Calculated properties

| compound | symmetry | system | method | remark | result |
|---|---|---|---|---|---|
| LaAg9Zn3 | P-1, no. 2 | neutral Zn self-interstitial, 26-atom cell, from the pure elements | MACE-MPA-0 (machine-learned potential) | - | formation energy 1.05 eV |
| Ba3Ti2MnO9 | P-3m1, no. 164 | - | vdW-DF-C09 | - | largest on-site spin moment 2.526 Bohr magnetons |
| Ta4Au | - | (001) film, about 11 Å thick ({110} on the underlying cubic axes), with Mo for the outermost Ta | mBEEF | - | work function Φ 4.42 eV |
| CaTiO3 (10-11) surface | R-3, no. 148 | 4.4 Å film | HSE06 hybrid DFT | - | mean nearest-neighbour distance 1.901 angstrom; film thickness (nucleus to nucleus) 3.621 angstrom; min. internuclear distance 1.745 angstrom |
| Ga2S5 | C2/m, no. 12 | - | r²SCAN+D3(BJ) | - | bulk modulus 25 GPa |
| TaWS3Te | P1, no. 1 | - | rVV10 | - | N(E) within ~0.4 eV of EF 0.474 states/eV per atom |
| Hf4GeSi | I422, no. 97 | - | DFT (PBEsol) | - | C33 268.0 GPa; C44 122.0 GPa; ν (Hill average) 0.225; polycrystalline P-wave velocity 4.811 km/s; polycrystalline transverse sound velocity 2.866 km/s; θD^el 356.8 K |
| Sc4Pt2AgZn | R-3m, no. 166 | - | SevenNet-0 (machine-learned potential) | without LO-TO splitting | maximum zone-center phonon frequency (no LO-TO splitting) 199 cm^-1 |
| Sc2RuCo (110) surface | Fm-3m, no. 225 | 8.8 Å film | r2SCAN meta-GGA | - | N(E) within ~0.2 eV of EF 0.940 states/eV per atom |
| Mg4In3Ga (110) surface | P4/mmm, no. 123 | 9.1 Å film | r2SCAN meta-GGA | - | mean nearest-neighbour distance 3.049 angstrom; film thickness (nucleus to nucleus) 7.092 angstrom; min. internuclear distance 2.880 angstrom |
| orthorhombic RuB2 | - | Ga incorporated on the B sublattice, 6.25% Ga | TM | - | N(E) within ~0.4 eV of EF 0.265 states/eV per atom |
| tetragonal SiS2 | I-42d, no. 122 | vanadium incorporated on the Si sublattice, 1 in 8 | RS-DDH | - | theoretical maximum bandgap in the neighbourhood of the Fermi energy 2.644 eV; theoretical occupied-unoccupied gap 2.644 eV; cell spin magnetic moment 1 Bohr magnetons; largest on-site spin moment 1.011 Bohr magnetons |